Computed values

formula, symmetry, case, functional, remark, result
MnSnSb2O8, Cmmm, "neutral Mn-on-Sb antisite, 24-atom cell", r²SCAN, not the ground state, average outward displacement of the defect's nearest neighbors 0.006 angstrom; max. displacement of host atoms 0.123 angstrom
CaIrSn, -, "(100) film, about 11 Å thick (on the ordered crystal's own axes), with La for the outermost Ca", GGA-PBEsol, -, N(E) within ~0.2 eV of EF 0.548 states/eV per atom